Simulation summary

Zn2HgMgSe4 [I-42m, #121], vacant Hg site / hybrid DFT (HSE06) (remark: further charges may be stable) / (2+/0) defect level above the top of the valence band 0.46 eV / (2+/0) defect level below the bottom of the conduction band 1.52 eV / (0/2-) defect level above the top of the valence band 0.77 eV / (0/2-) defect level below the bottom of the conduction band 1.21 eV
MoCu2Se4 [P-42m, #111], interstitial Cu / r2SCAN+rVV10 with HSE06 band edges / (1+/0) defect level above the top of the valence band 1.17 eV / (1+/0) defect level below the bottom of the conduction band 0.19 eV
CdHgSeS [R3m, #160], F substitutional on Se / r2SCAN+rVV10 with HSE06 band edges / (1+/0) defect level above the top of the valence band 0.69 eV / (1+/0) defect level below the bottom of the conduction band 0.01 eV
MgO [Fm-3m], N on O's site next to a vacancy of Mg / hybrid DFT (HSE06) (remark: N_O–v_Mg(+5) may not be converged; N_O–v_Mg(+3) can rearrange into a lower defect; N_O–v_Mg can rearrange into a lower defect) / (5+/3+) defect level above the top of the valence band 0.39 eV / (5+/3+) defect level below the bottom of the conduction band 6.15 eV
B2CS [I-42d], Si on B's site / r2SCAN with HSE06 band edges / (1+/0) defect level above the top of the valence band 2.15 eV / (1+/0) defect level below the bottom of the conduction band 0.07 eV
A-lanthanum(III) oxide, H interstitial neighboring a Sr substitutional on La / hybrid DFT (HSE06) (remark: the host may rearrange around Sr_La–H_i(+1)) / (1+/0) defect level above the top of the valence band 0.60 eV / (1+/0) defect level below the bottom of the conduction band 4.70 eV
m-zirconium oxide, Si substitutional on Zr neighboring a Ga substitutional on Zr / hybrid DFT (HSE06) (remark: the host may rearrange around Ga_Zr–Si_Zr(+1)) / (1+/0) defect level above the top of the valence band 0.63 eV / (1+/0) defect level below the bottom of the conduction band 4.58 eV
2H-MoS2 [P63/mmc], C on S's site next to O on S's site / hybrid DFT (HSE06) (remark: C_S–O_S(0) has its parts in two layers; C_S–O_S(-1) has its parts in two layers) / (0/1-) defect level above the top of the valence band 0.66 eV / (0/1-) defect level below the bottom of the conduction band 0.77 eV
Hg2AgBS4 [Pmn21, #31], Ag on the Hg site / r2SCAN with HSE06 band edges / (1+/1-) defect level above the top of the valence band 0.37 eV / (1+/1-) defect level below the bottom of the conduction band 1.27 eV
GaInO3 [R-3, #148], interstitial O / hybrid DFT (HSE06) / (3+/2+) defect level above the top of the valence band 0.10 eV / (3+/2+) defect level below the bottom of the conduction band 3.32 eV / (2+/1+) defect level above the top of the valence band 1.01 eV / (2+/1+) defect level below the bottom of the conduction band 2.41 eV / (1+/0) defect level above the top of the valence band 1.02 eV / (1+/0) defect level below the bottom of the conduction band 2.39 eV
Mg2CaAs2 [P-3m1, #164], Li substitutional on Ca / r2SCAN with HSE06 band edges / (0/1-) defect level above the top of the valence band 0.03 eV / (0/1-) defect level below the bottom of the conduction band 1.88 eV
BeHg4Se5 [I-4, #82], Li substitutional on Be / DD-RSH-CAM (remark: further charges may be stable) / (1+/1-) defect level above the top of the valence band 0.11 eV / (1+/1-) defect level below the bottom of the conduction band 0.66 eV
α-Al2O3 [R-3c], C on Al's site next to Ca on Al's site / PBE0 (remark: C_Al–Ca_Al(-4) has rearranged away from the named sites; the host may rearrange around C_Al–Ca_Al(-4); C_Al–Ca_Al(-4) may not be converged) / (3-/4-) defect level above the top of the valence band 7.39 eV
BeCd4S5 [I-4, #82], Li substitutional on Be / DD-RSH-CAM / (1+/1-) defect level above the top of the valence band 0.83 eV / (1+/1-) defect level below the bottom of the conduction band 2.31 eV
AlYTeO6 [P-31c, #163], Cr substitutional on Te / hybrid DFT (HSE06) (remark: further charges may be stable) / (2-/3-) defect level above the top of the valence band 3.86 eV / (2-/3-) defect level below the bottom of the conduction band 1.78 eV / (3-/4-) defect level above the top of the valence band 5.31 eV / (3-/4-) defect level below the bottom of the conduction band 0.33 eV
wurtzite GaN [P63mc], Li on Ga's site next to P on N's site / DFT (r2SCAN) (remark: Li_Ga–P_N(+4) can rearrange into a lower defect; Li_Ga–P_N(+4) has rearranged away from the named sites; Li_Ga–P_N(+2) can rearrange into a lower defect; Li_Ga–P_N can rearrange into a lower defect) / (4+/2+) defect level above the top of the valence band -0.51 eV